r²SCAN gives NaSrTaWO6 (space group P4mm) a volume of 12.4 Å³ per atom.
r²SCAN gives PbNd₃Hf₃SbO₁₄ (space group P3₁21) a volume of 13.9 Å³ per atom.
HSE gives LaAgO2 (space group R-3m) a volume of 19.4 Å³ per atom.
r²SCAN+rVV10 gives Cs2Ag3GaTe4 (space group Ibam) a volume of 32.0 Å³ per atom.
HSE06+D3 predicts that In₂SbAs (space group P-4m2) has a volume of 30.3 Å³ per atom.
HSEsol predicts that Mg₂SeS (space group P-4m2) has a volume of 24.1 Å³ per atom.
r²SCAN predicts that CaLaBeAl₃Si₄ (space group P3m1) has a volume of 20.8 Å³ per atom.
r²SCAN gives Nb₃TcSi₈ (space group P4/mmm) a volume of 14.1 Å³ per atom.
HSE gives ZrTiRu2Rh2Al2 (space group P4mm) a volume of 14.5 Å³ per atom.
r²SCAN+rVV10 gives LiPtIn₂ (space group Fm-3m) a volume of 17.3 Å³ per atom.
r²SCAN+U predicts that Cu₂MgHfO₄ (space group C2/m) has a volume of 12.5 Å³ per atom.
r²SCAN gives GeSi (space group P2₁) a volume of 21.3 Å³ per atom.